A neutral Fe-on-Ni antisite defect (FeNi) in MoFeRhNi [I-4m2] (36-atom supercell, elemental reference states) was studied in SOGGA11 (remark: doubtful: it includes the strain energy of another functional's geometry), where its formation energy equals 0.2 eV.
Within N12, a neutral Hg-on-Cd antisite defect (HgCd) (site 7 of 7) in ordered Cd0.875Hg0.125S [P3m1] (48-atom supercell, elemental reference states) (remark: doubtful: it includes the strain energy of another functional's geometry) is found to have a formation energy of 0.9 eV.
Neutral H at an interstitial site (H_{i}) in FrLiPo [P4/nmm] (24-atom supercell, elemental reference states) was studied in r2SCAN+D4, where its formation energy equals 1.9 eV.
Within GGA-PBEsol, a neutral missing Sb atom (VSb) in Na3Ba3AsSb2 [P-62m] (27-atom supercell, elemental reference states) is found to have a formation energy of 3.5 eV.
Within GGA-PBEsol, neutral H at an interstitial site (H_{i}) in HgFeC4N4S4 [I-4] (28-atom supercell, elemental reference states) is found to have a formation energy of 0.4 eV.
A neutral Al-on-Ga antisite defect (AlGa) (site 3 of 3) in In2Ga3AlSb6 [Pm] (24-atom supercell, elemental reference states) was studied in AM05 (remark: doubtful: it includes the strain energy of another functional's geometry), where its formation energy equals 0.1 eV.
A neutral missing Sb atom (VSb) (next to 4 La and 2 Y) in La3YSb4 [Cmmm] (32-atom supercell, elemental reference states) was studied in MACE-MPA-0 (machine-learned potential), where its formation energy equals 2.7 eV.
Within HSE, a neutral In-on-Ag antisite defect (InAg) in Zr5AgIn3 [P63/mcm] (36-atom supercell, elemental reference states) (remark: doubtful: it includes the strain energy of another functional's geometry) is found to have a formation energy of -0.7 eV.
Within optPBE-vdW, a neutral Ni-on-Ge antisite defect (NiGe) in CaNiRuGe2 [I-4m2] (25-atom supercell, elemental reference states) (remark: doubtful: it includes the strain energy of another functional's geometry) is found to have a formation energy of 1.3 eV.
Within LAK, a neutral Zn vacancy in FeZn2Al6 [P-62m] (27-atom cell, from the pure elements) (remark: doubtful: it includes the strain energy of another functional's geometry) is found to have a formation energy of 1.0 eV.
A neutral In-on-Al antisite defect (InAl) (site 2 of 4) in In2Al2N3P [Pm] (32-atom supercell, elemental reference states) was studied in r²SCAN, where its formation energy equals 2.8 eV.
Within LDA, a neutral missing Cd atom (VCd) (site 6 of 6) in Cd6HgS5Se2 [R3m] (42-atom supercell, elemental reference states) (remark: doubtful: it includes the strain energy of another functional's geometry) is found to have a formation energy of 4.1 eV.